Simulation summary

Calculations on an O atom (bonded to 1 In and 2 Ga; 3.94 Å from the defect) at an O vacancy (charge +2; the missing O was bonded to 1 In and 3 Ga; nearest metals In at 2.0 Å, Ga at 2.2 Å, Ga at 2.4 Å, Ga at 2.8 Å and Ga at 3.3 Å) in In-Ga-O in the amorphous phase (In:Ga at. ratio 1:5) with HSE06 on r2SCAN geometries (remark: such values missed their lab check; a learned potential made the glass; includes a lasting rearrangement of the glass) yield a quadrupole coupling C_Q of ¹⁷O of 5.23 MHz. Calculations on a nearest-neighbor P(Si)–H(i) pair in hafnon (hafnium(IV) silicate) (q = -2, point group C1) with RPBE at r2SCAN's lattice (remark: the structure may be metastable in r2SCAN) yield a bond length H-Si (the shortest at the defect) of 1.567 Å and a mean distance from P to 3 O neighbours (for the defect's P) of 1.593 Å. With r2SCAN ΔSCF on r2SCAN+rVV10 geometries, we obtain for a Hf atom (bonded to 4 O, and to O of the surface) of intact adsorbed Hf(OiPr)4 on low-cristobalite SiO2 (101) facet terminated by single silanols at 4.9/nm² (adsorption density 0.61 nm⁻²) (remark: its lab check passed, but had no case like this; its calibration, in a metal, may not carry over; at best metastable, as a reacted form is lower; less sure for a transition metal in a compound) a core-level Hf 4f7/2 binding energy (from the vacuum level of the adsorbate-free surface, calibrated to one measured line) of 21.31 eV. Calculations on an In atom (bonded to 6 O at 2.07 to 2.58 Å) in amorphous phase of In-Ga-Zn-O with 10:1:1 cation stoichiometry (pristine structure from quench run 2) with r2SCAN with semicore states (remark: such values missed their lab check, which had only other elements; a learned potential made the glass) yield a quadrupole coupling C_Q of ¹¹⁵In of 311 MHz. With r2SCAN+rVV10, we obtain for the reaction Hf-O + CH3OH → Hf-OCH3 + H-O of one molecule with one Hf-O bond in HfO2 (amorphous) (one site picked for a low TS, d(Hf–O) = 2.4 Å, CN(attacked Hf) = 6 O, CN(leaving O) = 4 Hf, ∠Hf–O–Hf = 88°, 122°, 132° to the bond) (remark: barely checked against measurements; a learned potential made the glass; other bonds change too; probably about 0.2 eV too low, to judge by coupled cluster on molecules; the search is unsure in glasses with a metal; the attacked bond doesn't fully break) a transition-state energy (relative to the free gas and the empty glass) of 0.69 eV and an activation barrier (from the molecule's lowest state beside the bond) of 0.90 eV. Calculations on Ta-doped 2H-MoSe2 (P63/mmc, 12.5% of Mo sites substituted, 2.0×10²¹ cm⁻³) (bulk layered crystal, periodic array of neutral dopants, at the undoped r2SCAN+rVV10 lattice, site symmetry -6m2) with r2SCAN+rVV10 (remark: not checked against measurements; the moment in the relaxation may come from a coarse k-mesh) yield a magnetic moment per dopant of 0.37 μB. With rev-vdW-DF2 on r2SCAN+rVV10 geometries, we obtain for the reaction Si-O + H2O → Si-OH + H-O of one molecule with one Si-O bond in borophosphosilicate glass (BPSG) with 3 B and 2 P atoms per 14 Si atoms (Si28B6P4O75 cell) (one typical bond, r = 1.61 Å, θ(Si–O–Si) = 144°, nearest neighbors of attacked Si: 4 O, of leaving O: 2 Si) (remark: the same calculation in r2SCAN+rVV10 missed its lab check on reaction energies; the glass is a bond-switching model) a reaction energy (from the free gas and the empty glass, negative if favourable) of 0.35 eV. With HSE06, we obtain for polar orthorhombic (Pca21) Hf0.5Zr0.5O2 with Sb on 12.5% of the cation sites and compensating vacancies on 3.12% of the O sites (stress-free, one quasi-random Hf14Zr14Sb4O62 cell) (remark: not checked against measurements) a mean optical permittivity of 4.70. With LAK on r2SCAN geometries, we obtain for a Zn atom (bonded to 4 O; 2.27 Å from the defect) at an O vacancy holding one H (charge +1; as H on metal; the missing O was bonded to 2 In and 2 Zn; nearest metals In at 2.0 Å, Zn at 2.2 Å, In at 2.2 Å, Zn at 2.3 Å and Ga at 3.4 Å) in InGaZnO4 in a low-density amorphous state at 5.24 g/cm³ (remark: such values missed their lab check; a learned potential made the glass) a quadrupole coupling C_Q of ⁶⁷Zn of -34.3 MHz. Calculations on the gas-phase dissociative ionization e⁻ + BMe2(NSi2H6) → BMe(NSi2H6)⁺ + CH3 + 2 e⁻ with r2SCAN-D4//ωB97X-D3(BJ) (remark: not checked against measurements) yield a thermochemical threshold energy at 0 K of 9.58 eV. With rev-vdW-DF2, we obtain for the decomposition step of surface-bound cyclic C(CC)CHCHC(CH)CHCH to cyclic C(C)CHCHC(CC)CHCH plus adsorbed H on Ru(0001) (remark: this method missed its lab check) an activation barrier from the adsorbed reactant of 0.52 eV. Calculations on formation of rearranged Al(CF3)2⁺ from Al(CF3)3 by electron impact in the gas phase (other products: CF3 + 2e⁻) with r2SCAN-D4//ωB97X-D3(BJ) (remark: not checked against measurements) yield a thermochemical threshold energy at 0 K of 8.15 eV. With RPBE on rescaled r2SCAN geometries, we obtain for a free-standing (100) slab, 1.23 nm thick, of Ag (metallic silver) (space group Fm-3m, no. 225) (d = 6 ML, current parallel to [011], T = 300 K) (remark: not checked against measurements) a ballistic conductance per width (Fermi level shifted by -0.2 eV) of 13.3 G₀/nm, a ballistic conductance per width (Fermi level shifted by -0.1 eV) of 13.2 G₀/nm, a ballistic conductance per width (Fermi level shifted by +0.1 eV) of 13.2 G₀/nm and a ballistic conductance per width (Fermi level shifted by +0.2 eV) of 13.6 G₀/nm. With DD-r2SCAN, we obtain for Sn on Ga's site next to interstitial O in β-Ga2O3 (space group C2/m) (in its lowest form at each charge) (remark: not checked against measurements) a relaxation volume (charge -1, Fermi level at the valence band top) of 12.1 Å³, a relaxation volume (charge -1, Fermi level at the conduction band bottom) of 4.9 Å³, a slope of the formation energy with tensile biaxial strain in the (001) plane (charge -1, Fermi level at the valence band top) of -181 meV/% and a slope of the formation energy with tensile strain under uniaxial stress along [100] (charge -1, Fermi level at the valence band top) of 65 meV/%. With RPBE//rev-vdW-DF2, we obtain for an adlayer of SiH on Rh(111) (1.01 nm² cell) a mean formation energy per adsorbate (15.9 per nm², against SiH4(g) and H2(g)) of -0.46 eV. Calculations on the reaction HCl(g) → HCl(surface, split or whole) on hydroxylated rutile SnO2(110), with 4.7 terminal OH and 4.7 bridging OH per nm², after adsorbing 3.1 HCl per nm² (surface unit cell of 1.29 nm²) with RPBE//r2SCAN+rVV10 (remark: not checked against measurements; sensitive to the slab's thickness) yield a mean reaction energy (from zero up to this coverage) of -0.62 eV and a mean reaction energy (from 1.6 per nm² up to this coverage) of -0.54 eV. Calculations on the transition state of the gas-phase reaction Si(CH3)2(N(CH3)2)2 + SiCl(OSiH3)3 → SiCl(CH3)2(N(CH3)2) + Si(OSiH3)3(N(CH3)2) (singlet path; second reactant: a molecular model of a chloride; surface modeled: silica) with ωB97X-D3(BJ) yield a Si-N distance (breaking bond) of 2.50 Å, a Si-N Mayer bond order (breaking bond) of 0.27, a Si-Cl distance (breaking bond) of 3.00 Å, a Si-Cl Mayer bond order (breaking bond) of 0.12, a Si-Cl distance (forming bond) of 2.31 Å and a Si-Cl Mayer bond order (forming bond) of 0.70. With B3LYP-D4/C-PCM, we obtain for the second intermediate in the aqueous cleavage of the Ti-N bond of Ti(OOH)(OH)2-NHTi(OH)3 (a cluster model of titanium nitride in peroxide) by H3PO4 (3 further explicit waters, etchant at 1 mol/L, a path on which the metal first binds the new group; at this point: with the bond whole and a new group other than water on the metal) a Ti-N distance (bond to the leaving group) of 2.104 Å. Calculations on Pca2₁ ZrO2 ((001) thin film, +2% biaxial misfit strain, collective polarization reversal passing through the tetragonal structure) with HSE06 on r2SCAN+rVV10 geometries (remark: not checked against measurements) yield a switching barrier of 41.1 meV per formula unit. Calculations on the gas-phase ion-pair formation e⁻ + AlH(NEt2) → Al(NEt2)⁺ + H⁻ + e⁻ with ωB97M-V//ωB97X-D3(BJ) (remark: not checked against measurements) yield a thermochemical threshold energy at 0 K of 8.53 eV. Calculations on the gas-phase reaction Ag(hfac)(N2) → Ag(hfac) + N2 (hfac: hexafluoroacetylacetonato) with CCSD(T)//PBE0-D3(BJ) (remark: not checked against measurements) yield a bond dissociation enthalpy at 298 K of 38.1 kJ/mol. With r2SCAN+rVV10, we obtain for polar orthorhombic (Pca21) ZrO2 with Ga on 12.5% of the cation sites and F on 6.25% of the anion sites (stress-free, one quasi-random Zr28Ga4O60F4 cell, single domain, axis 1 the long one and 3 along the polarization as counted from fluorite) (remark: functionals disagree widely) a clamped-ion piezoelectric constant e33 of 0.50 C/m² and an internal-strain part of the piezoelectric constant e33 of -2.05 C/m². With r2SCAN, we obtain for Ti impurity at the fcc Cu Σ9 (221)[1-10] symmetric tilt GB (substituted for Cu, areal solute concentration 2.61 atoms/nm²) a shortest Ti-Cu distance of 2.40 Å, a Bader charge of the Ti solute of 1.42 e and an expansion normal to the boundary, relative to the clean one of 0.08 Å. With r2SCAN+rVV10, we obtain for a rock-salt MgO supercell with 6 of its 16 Mg atoms replaced by Be (most favorable arrangement found, cell and ions relaxed, space group P1, referred to pseudo-cubic axes a ≤ b ≤ c) (remark: not checked against measurements; the rock-salt cell is probably only metastable; the rock-salt cell is far from its ideal form; includes local shifts around the defects) a mean polar displacement of Mg along a of 0.219 Å, a mean polar displacement of Mg along b of 0.216 Å, a mean polar displacement of Mg along c of 0.089 Å and an ionic polarization from formal charges of 17.3 μC/cm².